Task: estimate the transition-state theory on r²SCAN+rVV10 result for a Ni adatom on Cu(110) (remark: this method missed its lab check on barriers).
Answer: rate per path of hopping in the easiest direction (25 °C) 8.8e+06 s⁻¹, rate per path of hopping in the easiest direction (100 °C) 1.1e+08 s⁻¹, rate per path of hopping in the easiest direction (250 °C) 2e+09 s⁻¹ and rate per path of hopping in the easiest direction (400 °C) 1e+10 s⁻¹

Task: estimate the transition-state theory on RPBE with r²SCAN+rVV10's prefactor result for a single Sn adatom on Pt(111) (remark: the same calculation in r2SCAN+rVV10 missed its lab check on barriers; only a scale, as the barrier is under 3 kT).
Answer: rate per path of hopping in the easiest direction (400 °C) 1.1e+11 s⁻¹